NbAl₃ (I4/mmm) (D0₂₂, [001] uniaxial-stress tension (transverse and shear stresses zero)) was studied in DFT-r2SCAN, where its lateral strain normal to both the tensile axis and [100] at 15% elongation equals -1.1 %.